Calculated properties

crystal & space group & method & remark & result \\
\hline
Co4Rh4Si & I4/mmm & DFT (r2SCAN) & - & maximum magnetic moment on an individual atom 2.08 Bohr magnetons; saturation magnetic polarisation J$_{s}$ 1.06 T; absolute spin polarisation at the Fermi level 50 %; energy of the lowest non-ferromagnetic order relative to the ferromagnetic state 88 meV per magnetic atom \\
TiTe & P63/mmc & DFT (r2SCAN) & the magnetic order is undecided & maximum magnetic moment on an individual atom 1.33 Bohr magnetons; saturation magnetic polarisation J$_{s}$ 0.00 T; absolute spin polarisation at the Fermi level 0.00 % \\